Simulation summary

[the RPA on formation and cohesion (on r²SCAN's orbitals)] orthorhombic boron subarsenide (Cmce, #64): RPA cohesive energy = 5.41 eV per atom, ΔEf^RPA = -0.22 eV per atom
[r²SCAN+U] SrMn(CO3)2 (P21/c): largest local moment = 4.23 μ_B, spontaneous magnetization = 0.00 T, E(lowest non-FM order) − E(FM) = -4 meV per magnetic atom